Relaxed structures from a DFT study of interstitial Zn at the Ga core of the Lomer edge dislocation in GaAs (F-43m)

They can include metastable forms and reference structures, such as a clean host or a free molecule. Learned potentials proposed many of the starting structures, and made any amorphous part.

The defect in the dipole's cell (As280Ga280Zn, charge +2), relaxed in r2SCAN:
561
Lattice="19.9079 -20.1493 -2.0116 19.9108 20.1493 1.9971 0 0 16.0337" pbc="T T T"
Ga 19.921 -18.006 -0.007
As 22.01 -16.557 -0.008
As 18.055 -16.507 -0.007
Ga 24.426 -12.281 -0.008
Ga 20.433 -12.245 -0.007
Ga 16.541 -12.137 -0.006
Ga 12.629 -11.975 -0.005
As 26.512 -10.895 -0.01
As 22.45 -10.812 -0.009
As 10.615 -10.667 -0.004
As 14.635 -10.672 -0.006
As 18.526 -10.747 -0.006
Ga 8.628 -6.679 -0.003
Ga 12.603 -6.678 -0.005
Ga 16.505 -6.559 -0.006
Ga 20.383 -6.484 -0.008
Ga 24.391 -6.477 -0.01
Ga 28.474 -6.385 -0.011
Ga 32.577 -6.385 -0.012
As 10.615 -5.365 -0.004
As 6.729 -5.216 -0.004
As 14.501 -5.216 -0.005
As 18.37 -5.044 -0.007
As 22.332 -5.035 -0.009
As 26.365 -4.982 -0.01
As 34.685 -4.982 -0.012
As 30.525 -4.861 -0.011
Ga 9.255 -1.239 -0.004
Ga 11.976 -1.24 -0.004
Ga 5.412 -0.876 -0.002
Ga 15.817 -0.875 -0.007
Ga 1.486 -0.755 -0.001
Ga 19.745 -0.755 -0.007
Ga 23.755 -0.705 -0.009
Ga 37.296 -0.704 -0.014
Ga 27.832 -0.623 -0.01
Ga 33.219 -0.623 -0.012
As 10.616 2.992 1.913
As 19.532 -19.405 1.998
Ga 18.281 -15.093 1.998
Ga 22.241 -15.138 1.999
As 20.317 -13.667 1.997
As 24.333 -13.734 1.997
As 16.47 -13.512 1.999
Ga 18.53 -9.355 1.998
Ga 22.458 -9.369 1.996
Ga 26.505 -9.401 1.994
Ga 10.615 -9.328 2
Ga 14.627 -9.329 1.998
As 8.606 -8.011 2.002
As 12.624 -8.011 2.001
As 16.575 -7.925 1.998
As 20.475 -7.902 1.997
As 24.47 -7.938 1.994
As 28.514 -7.885 1.993
Ga 10.615 -4.04 1.994
Ga 6.835 -3.844 1.985
Ga 14.396 -3.844 1.984
Ga 18.196 -3.644 2.002
Ga 22.155 -3.607 1.997
Ga 26.235 -3.527 1.994
Ga 34.816 -3.527 1.993
Ga 30.526 -3.367 1.993
As 8.814 -2.491 2.026
As 12.416 -2.493 2.026
As 5.085 -2.229 2.02
As 16.146 -2.228 2.015
As 20.073 -2.156 1.999
As 24.076 -2.123 1.996
As 36.974 -2.123 1.991
As 28.232 -2.027 1.994
As 32.819 -2.027 1.992
Ga 8.037 1.896 2.024
Ga 13.195 1.896 2.021
Ga 3.999 2.094 2.009
Ga 17.234 2.094 2.003
Ga 21.22 2.143 1.997
Ga 25.143 2.205 1.996
Ga 35.909 2.206 1.99
Ga 28.795 2.684 1.994
Ga 32.257 2.684 1.992
As 6.173 3.491 2.003
As 15.059 3.49 2
As 19.131 3.592 1.999
As 23.085 3.642 1.997
As 26.775 3.938 1.994
As 34.276 3.939 1.992
As 30.526 4.282 1.993
Ga 8.603 7.715 1.997
Ga 12.631 7.715 1.997
Ga 16.716 7.868 2
Ga 20.709 7.904 1.997
Ga 24.6 8.011 1.995
Ga 28.512 8.174 1.994
As 10.617 9.233 2
As 14.629 9.254 2
As 18.692 9.336 1.999
As 22.615 9.402 1.995
As 26.506 9.476 1.995
Ga 24.637 13.591 1.994
Ga 16.752 13.672 1.999
Ga 20.758 13.665 1.997
As 18.81 15.114 1.997
As 22.771 15.105 1.996
Ga 19.931 -18.004 4.002
As 22.025 -16.561 4.001
As 18.061 -16.508 4.001
Ga 24.425 -12.282 4.001
Ga 20.433 -12.244 4.001
Ga 16.541 -12.136 4.003
Ga 12.629 -11.973 4.004
As 26.514 -10.899 3.994
As 22.45 -10.813 4
As 10.615 -10.665 4.005
As 14.635 -10.671 4.004
As 18.526 -10.747 4.002
Ga 8.63 -6.667 4.002
Ga 12.6 -6.666 4.001
Ga 16.495 -6.551 3.996
Ga 20.382 -6.483 4.002
Ga 24.39 -6.478 3.999
Ga 28.474 -6.386 3.998
Ga 32.577 -6.387 3.997
As 10.615 -5.351 4.007
As 6.735 -5.202 3.995
As 14.496 -5.202 3.994
As 18.368 -5.045 4.007
As 22.332 -5.036 4.001
As 26.365 -4.983 3.999
As 34.685 -4.983 3.997
As 30.525 -4.862 3.998
Ga 9.399 -1.197 4.033
Ga 11.832 -1.198 4.033
Ga 1.508 -0.751 4.01
Ga 5.507 -0.83 4.019
Ga 15.724 -0.829 4.014
Ga 19.723 -0.751 4.003
Ga 23.748 -0.703 4
Ga 37.303 -0.703 3.995
Ga 27.83 -0.623 3.998
Ga 33.222 -0.622 3.996
As 7.71 0.521 4.025
As 13.521 0.522 4.022
As 3.645 0.694 4.012
As 17.586 0.694 4.006
As 21.607 0.744 4.001
As 25.635 0.817 4
As 35.416 0.819 3.995
As 29.283 1.347 3.998
As 31.768 1.347 3.997
Ga 6.381 4.916 4.017
Ga 14.852 4.915 4.014
Ga 18.9 5.012 4.005
Ga 22.861 5.056 4.001
Ga 26.684 5.309 3.999
Ga 34.368 5.31 3.997
Ga 30.526 5.581 3.997
As 8.579 6.187 3.992
As 12.653 6.186 3.991
As 16.808 6.415 4.004
As 20.824 6.482 4.002
As 24.671 6.637 4
As 28.518 6.843 3.999
As 32.533 6.843 3.997
Ga 10.617 10.742 4.004
Ga 14.637 10.748 4.004
Ga 18.684 10.779 4.003
Ga 22.612 10.794 4
Ga 26.514 10.819 3.999
As 16.672 12.211 4.003
As 20.666 12.247 4.002
As 24.566 12.224 3.998
As 12.628 12.265 4.004
Ga 18.988 16.543 4.003
Ga 22.946 16.504 4.006
As 21.069 17.993 4.003
Ga 10.616 4.612 4.059
As 19.537 -19.405 6.005
Ga 18.281 -15.092 6.005
Ga 22.243 -15.137 6.004
As 20.318 -13.667 6.005
As 24.336 -13.737 6.003
As 16.47 -13.512 6.007
Ga 18.526 -9.351 6.004
Ga 22.457 -9.369 6.004
Ga 26.508 -9.407 6.002
Ga 10.615 -9.321 6.007
Ga 14.625 -9.324 6.006
As 8.607 -8.003 6.008
As 12.623 -8.003 6.007
As 16.572 -7.919 6.003
As 20.475 -7.902 6.006
As 24.472 -7.941 6.003
As 28.515 -7.887 6.002
Ga 10.615 -4.017 6.01
Ga 6.838 -3.853 6.008
Ga 14.394 -3.853 6.007
Ga 18.183 -3.631 6.008
Ga 22.15 -3.604 6.004
Ga 26.233 -3.526 6.002
Ga 34.818 -3.526 6.001
Ga 30.526 -3.367 6.001
As 8.788 -2.502 6.012
As 12.442 -2.503 6.012
As 5.101 -2.22 6.017
As 16.13 -2.219 6.012
As 20.068 -2.154 6.007
As 24.073 -2.122 6.004
As 36.977 -2.122 5.999
As 28.231 -2.026 6.002
As 32.82 -2.026 6.001
Ga 8.15 1.916 6.021
Ga 13.082 1.916 6.018
Ga 4.027 2.099 6.015
Ga 17.206 2.099 6.009
Ga 21.209 2.145 6.005
Ga 25.139 2.206 6.004
Ga 35.913 2.207 5.999
Ga 28.794 2.684 6.002
Ga 32.257 2.684 6.001
As 10.616 3.067 6.024
As 6.218 3.469 6.013
As 15.014 3.469 6.011
As 19.115 3.587 6.007
As 23.079 3.64 6.005
As 26.773 3.938 6.003
As 34.278 3.938 6.001
As 30.526 4.282 6.002
Ga 8.606 7.707 6.008
Ga 12.628 7.706 6.007
Ga 16.716 7.866 6.008
Ga 20.709 7.904 6.006
Ga 24.6 8.013 6.004
Ga 28.512 8.176 6.003
As 10.617 9.229 6.005
As 14.627 9.25 6.004
As 18.691 9.336 6.007
As 22.615 9.403 6.004
As 26.506 9.478 6.004
Ga 24.646 13.598 5.997
Ga 16.752 13.671 6.008
Ga 20.76 13.666 6.007
As 18.81 15.113 6.007
As 22.773 15.104 6.01
Ga 19.931 -18.004 8.009
As 22.025 -16.562 8.007
As 18.061 -16.508 8.009
Ga 24.425 -12.282 8.005
Ga 20.43 -12.242 8.008
Ga 16.539 -12.134 8.01
Ga 12.628 -11.97 8.012
As 26.514 -10.899 8.01
As 22.45 -10.813 8.007
As 10.615 -10.66 8.012
As 14.634 -10.667 8.011
As 18.523 -10.743 8.01
Ga 8.632 -6.665 8.014
Ga 12.599 -6.664 8.012
Ga 16.5 -6.557 8.011
Ga 20.379 -6.48 8.008
Ga 24.39 -6.477 8.006
Ga 28.473 -6.386 8.006
Ga 32.577 -6.386 8.005
As 10.615 -5.349 8.013
As 6.727 -5.213 8.013
As 14.504 -5.213 8.012
As 18.366 -5.041 8.009
As 22.331 -5.035 8.008
As 26.365 -4.982 8.006
As 34.685 -4.983 8.004
As 30.525 -4.862 8.005
Ga 9.398 -1.221 8.013
Ga 11.833 -1.221 8.013
Ga 5.527 -0.822 8.015
Ga 15.704 -0.822 8.01
Ga 1.516 -0.747 8.016
Ga 19.716 -0.747 8.009
Ga 23.744 -0.702 8.008
Ga 37.306 -0.702 8.003
Ga 27.828 -0.622 8.006
Ga 33.223 -0.622 8.004
As 7.73 0.525 8.014
As 13.5 0.526 8.011
As 3.655 0.693 8.016
As 17.576 0.694 8.009
As 21.603 0.744 8.009
As 25.633 0.817 8.008
As 35.419 0.818 8.003
As 29.283 1.346 8.006
As 31.768 1.347 8.005
Ga 10.616 4.638 8.012
Ga 6.388 4.915 8.014
Ga 14.845 4.914 8.011
Ga 18.898 5.012 8.01
Ga 22.86 5.056 8.009
Ga 26.684 5.31 8.007
Ga 34.368 5.311 8.005
Ga 30.526 5.582 8.006
As 8.578 6.2 8.013
As 12.655 6.2 8.012
As 16.805 6.412 8.011
As 20.823 6.482 8.01
As 24.67 6.637 8.008
As 28.518 6.844 8.007
As 32.533 6.844 8.006
Ga 10.617 10.737 8.013
Ga 14.634 10.742 8.012
Ga 18.685 10.779 8.011
Ga 22.616 10.798 8.006
Ga 26.516 10.824 8.006
As 16.67 12.208 8.012
As 20.667 12.247 8.011
As 24.569 12.23 8.003
As 12.627 12.262 8.012
Ga 18.992 16.545 8.011
Ga 22.959 16.518 8.011
As 21.074 17.996 8.011
As 19.532 -19.405 10.012
Ga 18.28 -15.092 10.012
Ga 22.24 -15.137 10.009
As 20.316 -13.666 10.011
As 24.332 -13.734 10.009
As 16.469 -13.511 10.014
Ga 18.526 -9.352 10.016
Ga 22.457 -9.369 10.01
Ga 26.505 -9.401 10.01
Ga 10.615 -9.322 10.018
Ga 14.625 -9.324 10.016
As 8.607 -8.004 10.019
As 12.623 -8.003 10.017
As 16.572 -7.919 10.019
As 20.474 -7.902 10.011
As 24.47 -7.938 10.011
As 28.514 -7.885 10.01
Ga 10.615 -4.017 10.016
Ga 6.838 -3.853 10.018
Ga 14.394 -3.853 10.017
Ga 18.183 -3.631 10.011
Ga 22.15 -3.604 10.011
Ga 26.233 -3.526 10.01
Ga 34.818 -3.526 10.008
Ga 30.526 -3.367 10.009
As 8.788 -2.502 10.014
As 12.443 -2.503 10.014
As 5.101 -2.22 10.012
As 16.13 -2.219 10.008
As 20.068 -2.154 10.012
As 24.073 -2.122 10.011
As 36.977 -2.122 10.007
As 28.231 -2.026 10.01
As 32.82 -2.026 10.008
Ga 8.149 1.916 10.007
Ga 13.083 1.915 10.004
Ga 4.027 2.099 10.016
Ga 17.206 2.099 10.01
Ga 21.209 2.145 10.012
Ga 25.139 2.206 10.012
Ga 35.913 2.207 10.007
Ga 28.794 2.684 10.01
Ga 32.257 2.684 10.009
As 10.616 3.066 10.001
As 6.217 3.47 10.014
As 15.015 3.469 10.012
As 19.115 3.587 10.013
As 23.079 3.64 10.013
As 26.773 3.938 10.011
As 34.278 3.938 10.008
As 30.526 4.282 10.01
Ga 8.605 7.707 10.017
Ga 12.628 7.706 10.017
Ga 16.716 7.866 10.013
Ga 20.712 7.907 10.012
Ga 24.602 8.015 10.011
Ga 28.513 8.179 10.01
As 10.617 9.229 10.02
As 14.627 9.25 10.02
As 18.692 9.336 10.014
As 22.618 9.407 10.012
As 26.507 9.481 10.011
Ga 24.642 13.593 10.011
Ga 16.753 13.671 10.015
Ga 20.762 13.669 10.014
As 18.811 15.114 10.014
As 22.776 15.107 10.013
Ga 19.921 -18.006 12.016
As 22.009 -16.557 12.015
As 18.055 -16.507 12.017
Ga 24.425 -12.281 12.014
Ga 20.432 -12.245 12.016
Ga 16.541 -12.136 12.019
Ga 12.629 -11.973 12.02
As 26.512 -10.895 12.014
As 22.449 -10.812 12.015
As 10.615 -10.665 12.02
As 14.635 -10.671 12.019
As 18.526 -10.747 12.018
Ga 8.63 -6.667 12.025
Ga 12.6 -6.666 12.023
Ga 16.496 -6.552 12.025
Ga 20.382 -6.483 12.015
Ga 24.39 -6.477 12.015
Ga 28.473 -6.385 12.014
Ga 32.577 -6.385 12.013
As 10.615 -5.351 12.019
As 6.735 -5.202 12.031
As 14.496 -5.202 12.029
As 18.368 -5.045 12.012
As 22.331 -5.035 12.015
As 26.365 -4.982 12.014
As 34.685 -4.982 12.012
As 30.525 -4.861 12.014
Ga 9.399 -1.198 11.993
Ga 11.832 -1.198 11.993
Ga 1.508 -0.751 12.022
Ga 5.506 -0.831 12.011
Ga 15.724 -0.83 12.007
Ga 19.724 -0.751 12.015
Ga 23.748 -0.704 12.016
Ga 37.303 -0.703 12.011
Ga 27.83 -0.623 12.014
Ga 33.222 -0.623 12.012
As 7.709 0.521 12.002
As 13.521 0.521 12
As 3.645 0.694 12.019
As 17.586 0.694 12.013
As 21.607 0.744 12.016
As 25.635 0.817 12.016
As 35.416 0.818 12.01
As 29.283 1.347 12.014
As 31.768 1.347 12.013
Ga 10.616 4.614 11.963
Ga 6.38 4.916 12.011
Ga 14.853 4.915 12.008
Ga 18.901 5.012 12.015
Ga 22.861 5.057 12.016
Ga 26.684 5.311 12.014
Ga 34.368 5.311 12.012
Ga 30.526 5.582 12.013
As 8.579 6.188 12.034
As 12.654 6.187 12.034
As 16.808 6.415 12.017
As 20.825 6.483 12.016
As 24.671 6.638 12.015
As 28.518 6.844 12.014
As 32.533 6.845 12.012
Ga 10.617 10.742 12.021
Ga 14.637 10.748 12.02
Ga 18.685 10.779 12.018
Ga 22.616 10.798 12.018
Ga 26.517 10.824 12.016
As 16.672 12.211 12.019
As 20.667 12.246 12.016
As 24.569 12.23 12.019
As 12.628 12.264 12.021
Ga 18.992 16.545 12.018
Ga 22.959 16.518 12.015
As 21.074 17.995 12.016
As 19.519 -19.404 14.022
Ga 18.279 -15.093 14.022
Ga 22.239 -15.138 14.021
As 20.316 -13.666 14.021
As 24.33 -13.731 14.02
As 16.469 -13.512 14.023
Ga 18.53 -9.355 14.023
Ga 22.458 -9.37 14.02
Ga 26.506 -9.402 14.019
Ga 10.615 -9.329 14.025
Ga 14.627 -9.33 14.024
As 8.606 -8.011 14.025
As 12.624 -8.011 14.023
As 16.575 -7.925 14.024
As 20.475 -7.903 14.021
As 24.47 -7.938 14.019
As 28.514 -7.884 14.018
Ga 10.615 -4.039 14.032
Ga 6.836 -3.844 14.041
Ga 14.396 -3.844 14.04
Ga 18.196 -3.645 14.017
Ga 22.154 -3.606 14.02
Ga 26.235 -3.526 14.018
Ga 34.816 -3.527 14.017
Ga 30.526 -3.367 14.018
As 8.814 -2.491 14
As 12.417 -2.492 14
As 5.085 -2.229 14.01
As 16.146 -2.229 14.006
As 20.073 -2.156 14.019
As 24.076 -2.123 14.02
As 36.974 -2.123 14.015
As 28.232 -2.026 14.019
As 32.819 -2.027 14.017
Ga 8.032 1.894 14.005
Ga 13.196 1.897 14.001
Ga 3.998 2.094 14.022
Ga 17.235 2.094 14.016
Ga 21.22 2.143 14.02
Ga 25.143 2.205 14.02
Ga 35.909 2.206 14.015
Ga 28.795 2.684 14.018
Ga 32.257 2.684 14.017
As 6.171 3.492 14.025
As 15.061 3.49 14.023
As 19.131 3.592 14.021
As 23.086 3.642 14.021
As 26.775 3.938 14.018
As 34.276 3.939 14.016
As 30.526 4.282 14.018
Ga 8.602 7.715 14.029
Ga 12.631 7.715 14.029
Ga 16.716 7.868 14.021
Ga 20.71 7.904 14.021
Ga 24.6 8.012 14.019
Ga 28.512 8.176 14.018
As 10.617 9.233 14.026
As 14.629 9.254 14.024
As 18.692 9.336 14.022
As 22.615 9.403 14.02
As 26.506 9.478 14.019
Ga 24.646 13.598 14.026
Ga 16.753 13.672 14.023
Ga 20.76 13.666 14.02
As 18.811 15.114 14.021
As 22.773 15.104 14.016
As 10.618 2.991 14.113
As 7.593 0.538 16.032
As 13.637 0.539 16.028
As 3.61 0.703 16.033
As 17.621 0.703 16.026
As 21.62 0.745 16.025
As 25.64 0.818 16.025
As 35.412 0.819 16.019
Zn 10.617 1.049 16.02
As 29.284 1.347 16.023
As 31.767 1.347 16.022
Ga 10.618 4.64 16.03
Ga 6.381 4.925 16.031
Ga 14.852 4.925 16.028
Ga 18.902 5.011 16.026
Ga 22.862 5.056 16.025
Ga 26.684 5.309 16.023
Ga 34.368 5.31 16.021
Ga 30.526 5.581 16.022
As 8.576 6.201 16.03
As 12.657 6.201 16.029
As 16.811 6.418 16.028
As 20.826 6.483 16.026
As 24.671 6.637 16.024
As 28.518 6.843 16.023
As 32.533 6.844 16.021
Ga 10.617 10.743 16.03
Ga 14.637 10.747 16.029
Ga 18.684 10.779 16.027
Ga 22.612 10.794 16.025
Ga 26.514 10.819 16.024
As 16.671 12.211 16.028
As 20.666 12.246 16.025
As 24.566 12.224 16.025
As 12.628 12.265 16.029
Ga 18.988 16.543 16.026
Ga 22.946 16.504 16.02
As 21.069 17.993 16.023
